First-principles data

| crystal | system | functional | remark | result |
|---|---|---|---|---|
| gas-phase reaction NiCp2 + HF → NiCpF + CpH | - | r²SCAN-D4//PBE0-D3(BJ) | not checked against measurements | ΔH_rxn at 298 K 66.4 kJ/mol |
| the gas-phase reaction SiMe3(OMe) + NH3 → SiMe2(NH2)(OMe) + CH4 | - | ωB97M(2)//PBE0-D3(BJ) | - | ΔH_rxn at 298 K -67.7 kJ/mol |
| gas-phase reaction NH3 + Si(CH3)(OSiH3)3 → CH4 + Si(NH2)(OSiH3)3 | second reactant: a molecular model of a methyl; surface modeled: a low-k organosilicate | PW6B95-D3(BJ)//ωB97X-D3(BJ) | not checked against measurements | ΔrH(298 K) -61.5 kJ/mol |
| the gas-phase reaction GeMe3(O2CH) → GeHMe3 + CO2 | - | ωB97M(2)//PBE0-D3(BJ) | not checked against measurements | ΔH_rxn at 298 K 39.1 kJ/mol |
| gas-phase protolysis CuCl + (CH3)2NNH2 → Cu(CH3N(CH3)NH) + HCl | - | PBE0-D3(BJ)//ωB97X-D3(BJ) | the same calculation in ωB97M-V missed its lab check on transition metals' reaction enthalpies | ΔrH(298 K) 106.9 kJ/mol |
| SiH(CH3)3 + HI → SiI(CH3)3 + H2 (gas-phase protonolysis) | - | PW6B95-D3(BJ)//ωB97X-D3(BJ) | - | ΔrH(298 K) -88.0 kJ/mol |
| gas-phase reaction Ir(EtCp)(chd) → Ir(EtCp) + chd | chd: 1,3-cyclohexadiene | rev-vdW-DF2//PBE0-D3(BJ) | not checked against measurements | ΔrH(298 K) 448.5 kJ/mol |
| gas-phase reaction ScCp2Cl → ScCp2 + Cl | - | rev-vdW-DF2//PBE0-D3(BJ) | not checked against measurements | ΔrH(298 K) 483.9 kJ/mol |
| gas-phase reaction HN(CH3)2 + SiH(NH2)3 → H2 + Si(NH2)3(N(CH3)2) | second reactant: a molecular model of a hydride on nitride; surface modeled: silicon nitride | r²SCAN-D4//ωB97X-D3(BJ) | not checked against measurements | ΔrH(298 K) -64.4 kJ/mol |
| the gas-phase reaction RhF3 + H2 → RhHF2 + HF | - | ωB97M-V//PBE0-D3(BJ) | not checked against measurements; unsure, as CCSD(T) disagrees | ΔH_rxn at 298 K -94.2 kJ/mol; ΔG_rxn at 298 K and 1 bar -100 kJ/mol; ΔG_rxn at 500 K and 1 bar -103 kJ/mol; ΔG_rxn at 700 K and 1 bar -106 kJ/mol |
| gas-phase reaction AlBr3 + NH3 → AlBr2(NH2) + HBr | - | ωB97M(2)//PBE0-D3(BJ) | not checked against measurements | ΔH_rxn at 298 K 52.1 kJ/mol |
| the gas-phase oxidative addition Rh(C2H4)(acac) + SiH4 → RhH(C2H4)(SiH3)(acac) | acac: acetylacetonate | PW6B95-D3(BJ)//ωB97X-D3(BJ) | the same calculation in ωB97M-V missed its lab check on transition metals' reaction enthalpies; the bond is only partly broken in the product | ΔrH(298 K) -145.0 kJ/mol |
| the gas-phase abstraction SiH2Cl2 + H → SiH2Cl + HCl | - | ωB97M-V//ωB97X-D3(BJ) | - | ΔrH(298 K) 37.3 kJ/mol; ΔGr at 1 bar and 100 °C 19.5 kJ/mol; ΔGr at 1 bar and 200 °C 15.0 kJ/mol; ΔGr at 1 bar and 300 °C 10.7 kJ/mol; ΔGr at 1 bar and 400 °C 6.6 kJ/mol |
| homogeneous gas reaction in which RhCl(PF3) oxidatively adds SiH2Cl2 to afford Rh(SiH2Cl)Cl2(PF3) | - | PW6B95-D3(BJ)//ωB97X-D3(BJ) | the same calculation in ωB97M-V missed its lab check on transition metals' reaction enthalpies | ΔrH(298 K) -101.0 kJ/mol |
| gas-phase reaction Ta(OEt)5 → Ta(OH)(OEt)4 + C2H4 | - | ωB97M-V//PBE0-D3(BJ) | not checked against measurements | ΔH_rxn at 298 K 63.9 kJ/mol; ΔG_rxn at 298 K and 1 bar 15 kJ/mol; ΔG_rxn at 500 K and 1 bar -21 kJ/mol; ΔG_rxn at 700 K and 1 bar -56 kJ/mol |
| gas-phase reaction MoCp2 + Si(NH2)4 → MoH(NHSi(NH2)3)Cp2 | second reactant: a molecular model of an amino group; surface modeled: silicon nitride | r²SCAN-D4//ωB97X-D3(BJ) | not checked against measurements | ΔrH(298 K) -68.8 kJ/mol |
| gas-phase reaction Al(iPr-amd)Cl2 → AlHCl2 + CH3CH(CH3)NC(CH3)NC(CH3)CH3 | iPr-amd: N,N'-diisopropylacetamidinate | ωB97M-V//PBE0-D3(BJ) | not checked against measurements | ΔrH(298 K) 312.2 kJ/mol |
| gas-phase protolysis Al(N(CH3)2)3 + CH3OH → Al(N(CH3)2)2(CH3O) + HN(CH3)2 | - | PBE0-D3(BJ)//ωB97X-D3(BJ) | - | ΔrH(298 K) -45.5 kJ/mol |
| gas-phase reaction HfCpCl3 + B(OH)(OSiH3)2 → Hf(OB(OSiH3)2)CpCl2 + HCl | second reactant: a molecular model of boron's hydroxyl; surface modeled: silica | PBE0-D3(BJ)//ωB97X-D3(BJ) | not checked against measurements | ΔrH(298 K) 15.3 kJ/mol |
| gas-phase ligand-exchange reaction BCl3 + SiH3N(CH3)2 → BCl2N(CH3)2 + SiH3Cl | - | ωB97M-V//ωB97X-D3(BJ) | not checked against measurements | ΔrH(298 K) -107.6 kJ/mol; ΔGr at 1 bar and 100 °C -103.1 kJ/mol; ΔGr at 1 bar and 200 °C -101.8 kJ/mol; ΔGr at 1 bar and 300 °C -100.4 kJ/mol; ΔGr at 1 bar and 400 °C -99.0 kJ/mol |
| the gas-phase reaction WO2Br2 → WO2Br + Br | - | CCSD(T)//PBE0-D3(BJ) | not checked against measurements | ΔrH(298 K) 380.3 kJ/mol |
| gas-phase reaction SnH3(NHtBu) → SnH2 + tBuNH2 | - | ωB97M(2)//PBE0-D3(BJ) | not checked against measurements | ΔH_rxn at 298 K 72.4 kJ/mol |
| gas-phase ligand-exchange reaction WOF4 + AlH3 → WH(O)F3 + AlH2F | - | r²SCAN-D4//ωB97X-D3(BJ) | not checked against measurements | ΔrH(298 K) -44.1 kJ/mol |
| the gas-phase insertion TiCpCl3 + SiH2 → Ti(SiH2Cl)CpCl2 | - | PBE0-D3(BJ)//ωB97X-D3(BJ) | the same calculation in ωB97M-V missed its lab check on transition metals' reaction enthalpies | ΔrH(298 K) -205.7 kJ/mol |
| SiH3N(CH3)2 + CH3OH → SiH3OCH3 + HN(CH3)2 (gas-phase protonolysis) | - | PBE0-D3(BJ)//ωB97X-D3(BJ) | - | ΔrH(298 K) -37.2 kJ/mol |
| TiF4 + CH3OH → Ti(CH3O)F3 + HF (gas-phase protonolysis) | - | PW6B95-D3(BJ)//ωB97X-D3(BJ) | the same calculation in ωB97M-V missed its lab check on transition metals' reaction enthalpies | ΔrH(298 K) 15.5 kJ/mol |
| gas-phase reaction Zn(NiPr2)2 → ZnH(NiPr2) + iPrN=CMe2 | - | ωB97M-V//PBE0-D3(BJ) | not checked against measurements | ΔH_rxn at 298 K 86.8 kJ/mol; ΔG_rxn at 298 K and 1 bar 27 kJ/mol; ΔG_rxn at 500 K and 1 bar -17 kJ/mol; ΔG_rxn at 700 K and 1 bar -61 kJ/mol |
| gas-phase reaction Ti(iPr)(OMe)3 → TiH(OMe)3 + propene | - | ωB97M(2)//PBE0-D3(BJ) | not checked against measurements | ΔH_rxn at 298 K 112.2 kJ/mol |
| homogeneous gas reaction in which IrCl(CO)2 oxidatively adds H2O to afford IrH(OH)Cl(CO)2 | - | CCSD(T)//ωB97X-D3(BJ) | the same calculation in ωB97M-V missed its lab check on transition metals' reaction enthalpies | ΔrH(298 K) -34.0 kJ/mol |
| gas-phase reaction NiCp2 → NiCp + Cp | - | r²SCAN-D4//PBE0-D3(BJ) | not checked against measurements | ΔrH(298 K) 372.4 kJ/mol |
| gas-phase reaction Mo(N(CH3)2)4 → Mo(CH3NCH2)(N(CH3)2)2 + HN(CH3)2 | - | r²SCAN+rVV10//PBE0-D3(BJ) | not checked against measurements | ΔrH(298 K) 142.7 kJ/mol |
| gas-phase reaction InCl2(NHtBu) → InCl2(NH2) + Me2C=CH2 | - | CCSD(T)//PBE0-D3(BJ) | not checked against measurements | ΔH_rxn at 298 K 67.9 kJ/mol |